Computed values

rhombohedral Bi3SbTe6 in R-3m, No. 166
functional: r2SCAN+rVV10
electron effective mass: 0.17 m_e